DFT results

According to r2SCAN, tetragonal Y₂TaRh₄Ge₃ [P4̄m2] (remark: metallic, and in good metals electrons carry most of the heat) has a K/μ of 3.82, a speed of sound (longitudinal) of 4.83 km s⁻¹, a transverse wave speed cT of 2.13 km s⁻¹, an average sound velocity of 2.40 km s⁻¹, a characteristic Debye temperature Θ of 273 K and a glass limit of κ_lat of 0.74 W m⁻¹ K⁻¹.